First-principles data

We ran GAM on ZnAl4As4S (R3m) and found that its directional harmonic mean hole mass ⟨1/mh*⟩⁻¹ is 0.284 m_0.
When Na8SeS3 (Pm-3m) is calculated with TPSS, the directional harmonic mean hole mass ⟨1/mh*⟩⁻¹ is 0.968 m_0 and the alloy formation enthalpy from the Fm-3m parent compounds Na2Se and Na2S is 4.284 meV per atom.
When hexagonal LiBa2AgSb2 (#187) is calculated with r²SCAN, the directional harmonic mean hole mass ⟨1/mh*⟩⁻¹ is 0.136 m_0.
When tetragonal Rb2GaF5 (#123) is calculated with HISS (remark: doubtful), the directional harmonic mean hole mass ⟨1/mh*⟩⁻¹ is 5.727 m_0.
We ran r²SCAN on monoclinic ordered CuAl0.5Ga0.5Cl4 (#5) (remark: doubtful) and found that its directional harmonic mean hole mass ⟨1/mh*⟩⁻¹ is 5.266 m_0.
We ran PBEsol on monoclinic ordered MgGe2Te1.5Se1.5 (#8) (remark: doubtful) and found that its directional harmonic mean hole mass ⟨1/mh*⟩⁻¹ is 0.287 m_0.
We ran r²SCAN on monoclinic CdScGaSe2Te2 (#5) (remark: doubtful) and found that its directional harmonic mean hole mass ⟨1/mh*⟩⁻¹ is 0.930 m_0.
When orthorhombic Ga2BiPO8 (#65) is calculated with r2SCAN+D4 (remark: doubtful: the gap is so narrow that the bands may be inverted), the directional harmonic mean hole mass ⟨1/mh*⟩⁻¹ is 1.707 m_0.
When trigonal BeCd3STe3 (#156) is calculated with PBEsol, the directional harmonic mean hole mass ⟨1/mh*⟩⁻¹ is 0.200 m_0.
We ran LDA+SOC on NaCl-type sodium bromide (+2% uniaxial strain along [110]) and found that its directional harmonic mean hole mass ⟨1/mh*⟩⁻¹ is 0.912 m_0.
We ran mBJ on orthorhombic Ba2PbSrO4 (#65) (remark: doubtful) and found that its directional harmonic mean hole mass ⟨1/mh*⟩⁻¹ is 0.951 m_0.
We ran MS-PBEl on SrAs2Se3S (P1) and found that its directional harmonic mean hole mass ⟨1/mh*⟩⁻¹ is 1.349 m_0 and its alloy formation enthalpy from the P1 parent compounds SrAs2S4 and SrAs2Se4 is -10.16 meV per atom.
We ran LDA on MgGa2SeSTe2 (P1) and found that its directional harmonic mean hole mass ⟨1/mh*⟩⁻¹ is 0.313 m_0.
When tetragonal ordered ZnS0.8Te0.2 (#82) is calculated with r²SCAN, the directional harmonic mean hole mass ⟨1/mh*⟩⁻¹ is 0.382 m_0.
We ran r²SCAN on trigonal LiTl2GaF6 (#164) (remark: doubtful) and found that its directional harmonic mean hole mass ⟨1/mh*⟩⁻¹ is 1.673 m_0.
When triclinic BaAg2HfSeS3 (#1) is calculated with PBEsol, the directional harmonic mean hole mass ⟨1/mh*⟩⁻¹ is 0.343 m_0, the Voigt–Reuss–Hill shear modulus is 11.52 GPa, the Hill-averaged Young's modulus is 31.40 GPa, the maximum phonon frequency at Γ (simulation cell) is 351.8 cm⁻¹, the alloy formation enthalpy from the I222 parent compounds BaAg2HfSe4 and BaAg2HfS4 is 1.903 meV per atom and the polycrystalline Poisson's ratio ν (Hill average) is 0.363.